DFT results

elementary step CH₃N* + * → CH₂N* + H* on Ni(111); rev-vdW-DF2 (remark: this method missed its lab check); transition-state energy relative to the adsorbed reactant 0.88 eV
amorphous oxide with a metal composition of In:Ga:Zn = 1:1:2, O atom (neighbours Zn at 1.94 Å (which has 4 O), Zn at 2.02 Å (4 O), Zn at 2.05 Å (4 O), In at 2.14 Å (6 O)), sample 4, generated by quenching, no defect introduced, smeared by 1 eV, energy axis anchored to the peak position measured for ZnO; r2SCAN with half a core hole (remark: such values missed their lab check; a learned potential made the glass); O K-edge absorption onset at a cross section of 0.25 Mb 532.15 eV; spectral centroid Ec of the oxygen K-edge absorption in the range 528 to 548 eV 538.70 eV; energy position of peak 1 of 3 in the O K-edge X-ray absorption near-edge structure 534.5 eV; O K-edge NEXAFS peak energy (2nd peak out of 3) 538.9 eV; photon energy at the 3rd of 3 O K-edge absorption maxima 541.6 eV